Calculated properties

| compound | space group | system | functional | remark | highest Γ-point phonon frequency [cm⁻¹] |
|---|---|---|---|---|---|
| Mo₃Ir | Pm3̄n, no. 223 | at a pressure of 2.5 GPa | BEEF-vdW | without LO-TO splitting | 269 |
| BaGe₂O₃ | Imma, no. 74 | - | PBEsol | without LO-TO splitting | 646 |
| Zr2GaN | P63/mmc | - | PBEsol | without LO-TO splitting | 531 |
| Ni3Ga2Zn | P-3m1 | - | SevenNet-0 (machine-learned potential) | without LO-TO splitting | 216 |
| pyrophyllite dehydroxylate (Al₂Si₄O₁₁) | - | [010] axis strained by +1.5%, remaining dimensions unchanged | SevenNet-l3i5+D3(BJ) (machine-learned potential) | without LO-TO splitting | 1092 |
| BaCaBiTaO6 | Cm | on the lattice of BaSrBiTaO6 | HSE06 | without LO-TO splitting | 765 |
| La2H2ClI3 | P3m1 | on the lattice of Y2H2ClI3 | rVV10 | without LO-TO splitting | 1178 |
| ZrTaC | C2/m | - | PBEsol | without LO-TO splitting | 652 |